## ZrTi$_2$C$_3$ in Immm, shear strain of +2.4% between the [100] and [001] directions
MS2 results
density of states within about 0.2 eV of the Fermi level: 0.138 states/eV per atom